Computed values

Within PET-OMat-S (machine-learned potential), dhcp Mg (P63/mmc starting geometry) is found to have a shear modulus (Hill average) of 16.64 GPa, a Young's modulus (Hill average) of 41.98 GPa, an elastic constant C11 of 53.69 GPa, an elastic constant C12 of 20.02 GPa, an elastic constant C13 of 15.09 GPa and an elastic constant C33 of 56.64 GPa. Experimentally, Mg (hcp, P63/mmc) has a shear modulus of 17 GPa and a Young's modulus of 44.8 GPa.

Within PBE, Cu$_{2}$InAlS$_{4}$ (No. 82) (+1% (001) biaxial strain) is found to have a strain normal to the (001) plane of -1.245 %.

Within PBEsol, Cs$_{2}$ScAgCl$_{6}$ (No. 123) (P4/mmm chemical order, 67% hetero-pairs) is found to have a volume of 28 Å³/atom.

Within r2SCAN+rVV10, ScMnCo (No. 38) is found to have a density of states within about 0.4 eV of the Fermi level of 0.823 states/eV per atom, a spin polarisation near the Fermi level of -12.26 % and a largest spin moment on one atom of 2.930 μB.